Computed values

ZnO (zinc oxide), O-site Se (SeO), most favourable atomic arrangement for each defect charge by HSEsol (remark: not checked against measurements) => lowest eigenvalue of the elastic dipole tensor in charge state 0 (positive for lattice expansion) 14.8 eV, intermediate eigenvalue of the elastic dipole tensor in charge state 0 (positive for lattice expansion) 14.8 eV, highest principal component of the elastic dipole tensor, P_max (charge state 0, positive for expansion of the host) 15.1 eV
Si, Sb at a substitutional site adjacent to N at a substitutional site (SbSi–NSi), most favourable atomic arrangement for each defect charge by hybrid DFT (HSE06) => relaxation volume ΔV_rel of the 0 charge state -11.7 Å3, strain derivative of the formation energy in charge state 0 under tensile biaxial strain in the (001) plane 90 meV/%, dE_f/dε for uniaxial stress ∥ [110] (ε > 0 in tension, q = 0, min. over orientations) -34 meV/%, highest slope of formation energy vs. tensile strain among defect orientations, uniaxial stress along [110], charge 0 119 meV/%
MoSi2 [I4/mmm], cleavage through a sheet of Cr on Mo sites in the (001) plane, C11b structure, 2.44 Cr per nm² or 1 per 4 primitive cells of the plane, neutral cell, cut between atomic planes 1.33 Å apart, with Si outermost on both sides by RPBE on rescaled r2SCAN geometries (remark: not checked against measurements) => rigid ΔW_sep per Cr atom (doped minus pure crystal) -0.10 eV, ideal cleavage strength (rigid separation, estimated at the opening where the r2SCAN stress peaks) 31.7 GPa, relative change in peak traction compared with the pure crystal, estimated at the r2SCAN peak opening -1.4 %
α-PdCl2, (110) surface, top Pd atom (originally bonded to 4 Cl) carrying 2 C2H5 (the surface has 2 Cl fewer), 1.55 nm² slab cell by r2SCAN+rVV10 (remark: a state may be metastable) => Bader net atomic charge (NAC) of Pd 0.53 e, Q_Bader(ligands, total) -0.02 e, outward relaxation of the Pd atom -0.03 angstrom, shortest bond distance from the Pd atom to the surface 2.32 angstrom, number of unbroken bonds between the Pd atom and the surface 2
indium gallium oxide (amorphous, 1 In per 1 Ga), O atom (bonded to 4 In; 3.56 Å from the defect) at an O vacancy holding one H (charge -1; as H on metal; the missing O was bonded to 4 In; nearest metals In at 2.0 Å, In at 2.1 Å, In at 2.3 Å, In at 2.4 Å and In at 3.8 Å) by DFT (r2SCAN) (remark: such values missed their lab check; a learned potential made the glass; it may ionize in a larger cell; metals trap two of the electrons, and in HSE06 such forms are almost never as stable as charge +1) => C_Q(¹⁷O) 2.14 MHz, η (EFG) 0.28
AlH2(iPr-amd) adsorbed on Al-terminated Ni2Al3(10-11), iPr-amd: N,N'-diisopropylacetamidinate by rev-vdW-DF2 => vibrational zero-point energy change accompanying adsorption 0.01 eV, total net Bader charge summed over the adsorbate atoms -1.81 e, ΔWF on adsorption, 1.93 nm² per adsorbate -0.47 eV, highest adsorbate normal-mode frequency (harmonic approximation) 3036 cm⁻¹
gas-phase reaction of the precursor Pt(CH3)2(cod) with the co-reactant GeH4, giving PtH(GeH3)(CH3)2(cod) by oxidative addition, cod: 1,5-cyclooctadiene by PBE0-D3(BJ)//ωB97X-D3(BJ) (remark: the same calculation in ωB97M-V missed its lab check on transition metals' reaction enthalpies; the path may end in a higher isomer of the product) => reaction enthalpy ΔHr (298 K) 11.7 kJ mol⁻¹
rutile TiO2 [P42/mnm], Ti-site Ru (RuTi), charge +3, spin 1/2, about Cs symmetry, nucleus: O with 1 Ru at 1.74 Å and 2 Ti at 2.19 to 2.20 Å, 1.74 Å from the atom with the most spin by hybrid DFT (HSE06) => ¹⁷O A-tensor eigenvalue of smallest magnitude 2.59 MHz, ¹⁷O A-tensor eigenvalue of intermediate magnitude -2.71 MHz, principal component of A(¹⁷O) with the largest absolute value -3.72 MHz, core contribution to the ¹⁷O Fermi contact term 0.24 MHz